Calculated properties

transition-state theory on rev-vdW-DF2//r²SCAN+rVV10 run on bare W(110), reaction [C2H3O2]* + HfCp(OMe)3 → OMe* + [C2H3O2]Hf(C5H5)(OMe)2* (HfCp(OMe)3 = (cyclopentadienyl)trimethoxohafnium) at a full inhibitor layer of acetic acid (bound by AcOH → C2H3O2* + ½ H2; 7.4 per nm²), less one molecule per cell,, 1.48 nm² cell, gas at 10 Pa (remark: not checked against measurements; from a constrained structure, not a true saddle; with estimated vibrations) finished: log10 of the rate constant from the adsorbed state in s⁻¹ at 250 °C = -40.9
transition-state theory on rev-vdW-DF2//r²SCAN+rVV10 run on wurtzite-type CoO(0001) surface with a bridging OH coverage of 5.7 nm⁻² (model of the native oxide of Co), reaction O-H* + Mo(C6H6)2 → O-Mo(C6H6)(C6H6·H)*, cell footprint 1.40 nm², gas pressure set to 10 Pa (remark: this method missed its lab check on sticking probabilities; a lower path may exist; this method nearly closes the oxide's gap; with estimated vibrations) finished: log10 of the rate constant from the adsorbed state in s⁻¹ at 250 °C = -1.5
transition-state theory on rev-vdW-DF2//r²SCAN+rVV10 run on a-Si₂N₂O with NH₂, OH and NH surface densities of 1.7, 3.4 and 3.4 nm⁻², reaction N-H* + Hf(MeCp)2Me(OMe) → N-Hf(MeCp)2Me* + MeOH (Hf(MeCp)2Me(OMe) = methoxo(methyl)bis(methylcyclopentadienyl)hafnium), cell footprint 1.18 nm², gas pressure set to 10 Pa (remark: this method missed its lab check on sticking probabilities; its edge-sharing tetrahedra may be unusually reactive; one patch of a glass that a learned potential made; the slab has a lower form; with estimated vibrations) finished: log10 of the rate constant from the adsorbed state in s⁻¹ at 250 °C = -0.8
transition-state theory on rev-vdW-DF2//r²SCAN+rVV10 run on clean TiN(100) surface, reaction MoF6 → MoF5* + F* at a full inhibitor layer of acetic acid (bound by AcOH → C2H3O2* + ½ H2; 5.6 per nm²), cell footprint 1.78 nm², gas pressure set to 10 Pa (remark: not checked against measurements; each molecule is taken to wait as the bound ion; from a constrained structure, not a true saddle; its electronic state is in doubt; the adsorbed precursor is ionized, so this holds only at about one per cell; the inhibitors move aside, over an unknown barrier; the top may be a constrained point on the way into the layer; with estimated vibrations) finished: log10 of the rate constant from the adsorbed state in s⁻¹ at 400 °C = -1.4
transition-state theory on optB88-vdW//r²SCAN+rVV10 run on a-Ta₂O₅:OH (4.7 per nm²) with Ru(chd)(CO)₂* from the Ru(chd)(CO)₃ → Ru(chd)(CO)₂* + CO step, reaction Ru(chd)(CO)2* + H2 → Ru(chd)(CO)(H2)* + CO, cell footprint 1.27 nm², gas pressure set to 10 Pa (remark: not checked against measurements; one patch of a glass that a learned potential made; the ligand could probably leave far faster unaided; the precursor's own reaction is doubtful; the slab has a lower form; with estimated vibrations) finished: log10 of the rate constant from the adsorbed state in s⁻¹ at 250 °C = -4.6
transition-state theory on optB88-vdW//r²SCAN+rVV10 run on bare (111) face of copper, reaction HfCl4 → HfCl3* + Cl* at a full inhibitor layer of imidazole (bound by imidazole → C3H3N2* + ½ H2; 6.1 per nm²), less one molecule per cell,, cell footprint 1.48 nm², gas pressure set to 10 Pa (remark: not checked against measurements; with estimated vibrations) finished: log10 of the rate constant from the adsorbed state in s⁻¹ at 250 °C = -1.8
transition-state theory on optB88-vdW//r²SCAN+rVV10 run on amorphous Al₂O₃ with 7.2 OH per 100 Å² of surface, reaction [C6H6N]* + InMe3 → Me* + [C6H6N]InMe2 (InMe3 = trimethylindium) at a full inhibitor layer of aniline (bound by aniline + OH* → C6H6N* + H2O; 4.5 per nm²), cell footprint 1.11 nm², gas pressure set to 10 Pa (remark: not checked against measurements; one patch of a glass that a learned potential made; the slab has a lower form; with estimated vibrations) finished: log10 of the rate constant from the adsorbed state in s⁻¹ at 250 °C = -11.3
transition-state theory on optB88-vdW//r²SCAN+rVV10 run on bare (110) face of molybdenum, reaction MoO2Cl2 → MoO2Cl* + Cl* at a full inhibitor layer of CF3C2H4SH (bound by CF3C2H4SH → C3H4SF3* + ½ H2; 5.9 per nm²), less one molecule per cell,, cell footprint 1.54 nm², gas pressure set to 10 Pa (remark: not checked against measurements; from a constrained structure, not a true saddle; the rate leaves out the wait in a deeper state, so may be far too fast; the reference layer relaxed to a lower form; the top may be a constrained point on the way into the layer; the top of the way in, as none of the reaction's own was located; with estimated vibrations) finished: log10 of the rate constant from the adsorbed state in s⁻¹ at 400 °C = 7.1
transition-state theory on rev-vdW-DF2//r²SCAN+rVV10 run on Cu2O(100) with 5.6 bridging OH per nm² (a model of copper's native oxide), reaction [C2H5O]* + HfCl4 → Cl* + [C2H5O]HfCl3 at a full inhibitor layer of ethanol (bound by EtOH + OH* → C2H5O* + H2O; 5.6 per nm²), less one molecule per cell,, 1.43 nm² cell, gas at 10 Pa (remark: not checked against measurements; from a constrained structure, not a true saddle; the top may be a constrained point on the way into the layer; with estimated vibrations) finished: log10 of the rate constant from the adsorbed state in s⁻¹ at 250 °C = 4.7
transition-state theory on optB88-vdW//r²SCAN+rVV10 run on monoclinic HfO₂(001) after amination to coverages of 3.8 nm⁻² bridging NH₂ and 3.8 nm⁻² bridging OH, reaction O-H* + MoO2Cl2 → O-MoO2Cl* + HCl, cell footprint 1.06 nm², gas pressure set to 10 Pa (remark: r2SCAN+rVV10 missed its lab check on sticking probabilities; a lower path may exist; the products lie above the transition state; the saddle may be that of another motion; the slab has a lower form; with estimated vibrations) finished: log10 of the rate constant from the adsorbed state in s⁻¹ at 250 °C = 3.6
transition-state theory on HSE06-D3(BJ)//r²SCAN+rVV10 run on amorphous Si3N4 with 4.3 NH2 and 4.3 NH per nm², carrying the product of N-H* + Ru(cymene)(chd) → N-Ru(cymene)(chd·H)*, reaction Ru(cymene)(chd·H)* + H2 → RuH(cymene)(chd·H)* + H* (with that H on an atom that held the fragment), cell footprint 1.16 nm², gas pressure set to 10 Pa (remark: not checked against measurements; a lower path may exist; its edge-sharing tetrahedra may be unusually reactive; one patch of a glass that a learned potential made; the reference surface relaxed to a lower form; the slab has a lower form; the surface rearranged as it relaxed; with estimated vibrations) finished: log10 of the rate constant from the adsorbed state in s⁻¹ at 250 °C = 2.5
transition-state theory on optB88-vdW//r²SCAN+rVV10 run on amorphous MoO₃ with 4.1 OH/nm² (model of the native oxide on Mo), reaction Ru(EtCp)2 → C14H17Ru* + H* (by C-H scission; Ru(EtCp)2 = bis(ethylcyclopentadienyl)ruthenium) at a full inhibitor layer of aniline (bound by aniline + OH* → C6H6N* + H2O; 2.7 per nm²), less one molecule per cell,, cell footprint 1.46 nm², gas pressure set to 10 Pa (remark: not checked against measurements; from a constrained structure, not a true saddle; its electronic state is in doubt; one patch of a glass that a learned potential made; with estimated vibrations) finished: log10 of the rate constant from the adsorbed state in s⁻¹ at 250 °C = 1.0
transition-state theory on ωB97M-V//r²SCAN+rVV10 run on amorphous SiO2 with 4.1 OH per nm², reaction O-[C3H9Si]* + Co(iPr-amd)2 → O-Co(iPr-amd)* + [C3H9Si]iPr-amd (Co(iPr-amd)2 = bis(N,N'-diisopropylacetamidinato)cobalt) at a full inhibitor layer of (dimethylamino)trimethylsilane (bound by SiMe3(NMe2) + H* → SiC3H9* + C2H7N; 2.8 per nm²), 1.45 nm² cell, gas at 10 Pa (remark: not checked against measurements; a higher saddle may lie on the way; from a constrained structure, not a true saddle; one patch of a glass that a learned potential made; the slab has a lower form; with estimated vibrations) finished: log10 of the rate constant from the adsorbed state in s⁻¹ at 250 °C = -16.1
transition-state theory on rev-vdW-DF2//r²SCAN+rVV10 run on (2×1)-reconstructed Si(100) with each dimer capped by one OH and one H (OH groups all on the same side of the row), reaction O-[C3H9Si]* + HfCl4 → O-HfCl3* + [C3H9Si]Cl at a full inhibitor layer of (dimethylamino)trimethylsilane (bound by SiMe3(NMe2) + H* → SiC3H9* + C2H7N; 3.4 per nm²), less one molecule per cell,, cell footprint 1.18 nm², gas pressure set to 10 Pa (remark: not checked against measurements; with estimated vibrations) finished: log10 of the rate constant from the adsorbed state in s⁻¹ at 250 °C = -6.4
transition-state theory on optB88-vdW//r²SCAN+rVV10 run on disordered RuO₂ adlayer on Ru(0001) with surface OH coverage of 3.8 per nm² (model of native RuOx on Ru), reaction [C5H5N]* + Ru(tmm)(CO)3 → [C5H5N]Ru(tmm)(CO)2* + CO (Ru(tmm)(CO)3 = tricarbonyl(trimethylenemethane)ruthenium) at a full inhibitor layer of pyridine (bound by pyridine → pyridine*; 1.9 per nm²), cell footprint 1.57 nm², gas pressure set to 10 Pa (remark: not checked against measurements; an upper limit; from a constrained structure, not a true saddle; its electronic state is in doubt; one patch of a glass that a learned potential made; other bonds change too; the reference layer relaxed to a lower form; the true top may be higher; with estimated vibrations) finished: log10 of the rate constant from the adsorbed state in s⁻¹ at 250 °C = -14.1
transition-state theory on rev-vdW-DF2//r²SCAN+rVV10 run on bare Rh(111), reaction [C4H9S]* + Ru(EtCp)2 → EtCp* + [C4H9S]Ru(EtCp) (Ru(EtCp)2 = bis(ethylcyclopentadienyl)ruthenium) at a full inhibitor layer of butanethiol (bound by BuSH → C4H9S* + ½ H2; 7.0 per nm²), less one molecule per cell,, 0.99 nm² cell, gas at 10 Pa (remark: not checked against measurements; an inhibitor lifts off the surface, over an unknown barrier; from a constrained structure, not a true saddle; its electronic state is in doubt; r2SCAN+rVV10's magnetism here may be an artefact; the reference layer relaxed to a lower form; with estimated vibrations) finished: log10 of the rate constant from the adsorbed state in s⁻¹ at 250 °C = -55.6
transition-state theory on rev-vdW-DF2//r²SCAN+rVV10 run on bare (0001) face of ruthenium, reaction Hf(MeCp)2Me2 → C14H19Hf* + H* (by C-H scission; Hf(MeCp)2Me2 = dimethylbis(methylcyclopentadienyl)hafnium) at a full inhibitor layer of aniline (bound by aniline → C6H6N* + ½ H2; 1.9 per nm²), less one molecule per cell,, cell footprint 1.57 nm², gas pressure set to 10 Pa (remark: not checked against measurements; with estimated vibrations) finished: log10 of the rate constant from the adsorbed state in s⁻¹ at 250 °C = 8.6, log10 of the rate constant of the reverse reaction in s⁻¹ at 250 °C = 11.3, log10 γ (γ = reaction probability per collision) at 250 °C = 0.0
transition-state theory on rev-vdW-DF2//r²SCAN+rVV10 run on amorphous WO3 with 4.1 OH per nm² (a model of tungsten's native oxide), carrying the product of O-H* + Mo(MeCp)(CO)2(NO) → O-Mo(CO)2(NO)* + MeCpH, reaction Mo(CO)2(NO)* + H2 → MoH(CO)2(NO)* + H* (with that H on an atom that held the fragment), cell footprint 1.46 nm², gas pressure set to 10 Pa (remark: not checked against measurements; a lower path may exist; includes a rearrangement of the surface; one patch of a glass that a learned potential made; the path was followed in a higher electronic state; the precursor's own reaction is doubtful; with estimated vibrations) finished: log10 of the rate constant from the adsorbed state in s⁻¹ at 250 °C = 1.3
transition-state theory on optB88-vdW//r²SCAN+rVV10 run on hydroxylated wurtzite ZnO(0001), with 5.6 bridging OH per nm², reaction O-H* + MoCl5 → O-MoCl4* + HCl, 1.08 nm² cell, gas at 10 Pa (remark: r2SCAN+rVV10 missed its lab check on sticking probabilities; a higher saddle may lie on the way; includes a rearrangement of the surface; the polar slab has an unscreened field; the saddle may be that of another motion; with estimated vibrations) finished: log10 of the rate constant from the adsorbed state in s⁻¹ at 250 °C = -1.4
transition-state theory on HSE06-D3(BJ)//r²SCAN+rVV10 run on 4H-SiC(0001), with one OH on each top Si atom, reaction O-H* + HfCp(NMe2)3 → O-Hf(NMe2)3* + CpH (HfCp(NMe2)3 = (cyclopentadienyl)tris(dimethylamido)hafnium), 0.98 nm² cell, gas at 10 Pa (remark: r2SCAN+rVV10 missed its lab check on sticking probabilities; on the hexagonally stacked one of this polytype's two terraces; the saddle may be that of another motion; with estimated vibrations) finished: log10 of the rate constant from the adsorbed state in s⁻¹ at 250 °C = -8.5
transition-state theory on optB88-vdW//r²SCAN+rVV10 run on bare (111) face of platinum, reaction [C5H4N]* + Ru(tmm)(CO)3 → [C5H4N]Ru(tmm)(CO)2* + CO (Ru(tmm)(CO)3 = tricarbonyl(trimethylenemethane)ruthenium) at a full inhibitor layer of pyridine (bound by pyridine → C5H4N* + ½ H2; 4.2 per nm²), less one molecule per cell,, cell footprint 1.67 nm², gas pressure set to 10 Pa (remark: not checked against measurements; from a constrained structure, not a true saddle; with estimated vibrations) finished: log10 of the rate constant from the adsorbed state in s⁻¹ at 250 °C = -26.2
transition-state theory on HSE06-D3(BJ)//r²SCAN+rVV10 run on Si0.5Ge0.5(100)-(2×1), with one H on each dimer atom, reaction MoF6 → MoF5* + F* (opening one of the surface's Si-Ge bonds), 1.22 nm² cell, gas at 10 Pa (remark: r2SCAN+rVV10 missed its lab check on sticking probabilities; a spin crossing wasn't calculated; an electron probably moves on adsorption; from a constrained structure, not a true saddle; its electronic state is in doubt; one random arrangement of the alloy; the path was followed in a higher electronic state; with estimated vibrations) finished: log10 of the rate constant from the adsorbed state in s⁻¹ at 250 °C = 6.7
transition-state theory on rev-vdW-DF2//r²SCAN+rVV10 run on bare (0001) face of cobalt, reaction [C2H5O]* + MoCl5 → Cl* + [C2H5O]MoCl4* at a full inhibitor layer of ethanol (bound by EtOH → C2H5O* + ½ H2; 5.4 per nm²), cell footprint 1.47 nm², gas pressure set to 10 Pa (remark: not checked against measurements; from a constrained structure, not a true saddle; its electronic state is in doubt; the adsorbed precursor is ionized, so this holds only at about one per cell; the rate leaves out the wait in a deeper state, so may be far too fast; the top may be a constrained point on the way into the layer; with estimated vibrations) finished: log10 of the rate constant from the adsorbed state in s⁻¹ at 400 °C = 7.7
transition-state theory on rev-vdW-DF2//r²SCAN+rVV10 run on OH-terminated hexagonal La₂O₃(0001) at a coverage of 10.0 OH nm⁻², reaction O-H* + Ru(tmm)(CO)3 → O-Ru(CO)3(tmm·H)* (Ru(tmm)(CO)3 = tricarbonyl(trimethylenemethane)ruthenium), cell footprint 1.20 nm², gas pressure set to 10 Pa (remark: this method missed its lab check on sticking probabilities; includes a rearrangement of the surface; the saddle may be that of another motion; the slab has a lower form; the surface has many forms, and lower ones may exist; with estimated vibrations) finished: log10 of the rate constant from the adsorbed state in s⁻¹ at 250 °C = 3.0